CrFeRh6 intermetallic [P4/mmm, No. 123] / DFT-r2SCAN / mean Bader effective charge QB of Cr: 1.04 e / mean Bader effective charge QB of Fe: 0.77 e / mean Bader effective charge QB of Rh: -0.30 e
F7 O5 V4 [P1, No. 1] / r²SCAN+U shifted to the HSE06 gap / refractive index extrapolated to infinite wavelength: 2.05 / high-frequency dielectric constant ε∞: 4.20 / n(589 nm): 2.20 / long-wavelength birefringence: 0.301 / birefringence (λ = 589 nm): 0.419 / direct absorption edge (α = 1 μm⁻¹): 2.68 eV
yttrium manganese fluoride YMnF5 [C2/c, No. 15] / r²SCAN+U / ∂Eg/∂p: -36.9 meV/GPa / theoretical band-gap deformation potential dE_g/d ln V: 3.21 eV / theoretical logarithmic volume derivative of the minimum direct bandgap: 3.11 eV / logarithmic volume derivative of the magnetic moment: 0.03 / bulk modulus of elasticity: 87.0 GPa
Ge1 Hg4 S6 [Cc, No. 9] / r²SCAN+rVV10 shifted to the HSE06 gap / index of refraction at 589 nm for light polarized 35° from the c-axis: 2.84 / refractive index nb at 589 nm: 2.90 / RI at 589 nm (vibration direction 54° from a): 2.95